Simulation summary

Compound & System & Theory & Remark & Gallium-71 quadrupolar coupling C_Q [MHz] \\
\hline
amorphous In-Ga-Zn oxide (In:Ga:Zn = 4:2:3) & Ga atom (bonded to 5 O; 3.68 Å from the defect) at an O vacancy (charge 0; the missing O was bonded to 2 In and 2 Zn; nearest metals In at 1.7 Å, In at 2.2 Å, Zn at 2.2 Å, Zn at 2.6 Å and In at 3.4 Å) & HSE06 on r2SCAN geometries & such values missed their lab check; a learned potential made the glass & 16.4 \\